Calculated properties

cubic KLiS [F4̄3m] / PET-OMAD-S (machine-learned potential) (remark: doubtful: the cell and its end members may not have kept one structure) / enthalpy of mixing ΔH_mix from the Fm3̄m end members Li₂S and K₂S 239.8 meV atom⁻¹